Simulation summary

* α-cristobalite SiO2(101) with 4.9 single silanols per nm², reaction O-SiMe2(NMe2)* + MeOH → O-SiMe2(OMe)* + HNMe2 (co-reactant's ligand exchange; following O-H* + SiMe2(NMe2)2 → O-SiMe2(NMe2)* + HNMe2; the grafted Si is bonded to one O of the surface), 1.63 nm² cell: HSE06-D3(BJ)//r2SCAN+rVV10 (remark: not checked against measurements; includes a rearrangement after desorption; the by-product is still bonded) desorption energy of the gaseous product -0.70 eV